Calculated properties

PBEsol gives ReWCr10 (P-1, no. 2) a ΔEf of 0.04 eV atom⁻¹.

optB88-vdW predicts that a two-dimensional crystal of Ta2W2MoS10 (Cm, no. 8) (1 layer) (remark: doubtful: it includes the strain energy of another functional's geometry) has a ΔEf of -1.09 eV atom⁻¹.

vdW-DF gives BaAu2 (I4_1/amd, no. 141) (remark: doubtful: it includes the strain energy of another functional's geometry) a ΔEf of -0.82 eV atom⁻¹.

r2SCAN gives Cu4Cd2Si2Te7Se (P1) a ΔEf of -0.17 eV atom⁻¹.

PBEsol predicts that Rh4CuNi3Al4 (Amm2, no. 38) has a ΔEf of -0.24 eV atom⁻¹.

LDA predicts that Zr2TiFe2Cu (I4/mmm) has a ΔEf of -0.25 eV atom⁻¹.

r2SCAN predicts that Ti6Fe2Co3Ir (I4mm, no. 107) (remark: doubtful) has a ΔEf of -0.48 eV atom⁻¹.

MACE-MPA-0 (machine-learned potential) gives NbRh5In4 (P4/mmm, no. 123) a ΔEf of -0.42 eV atom⁻¹.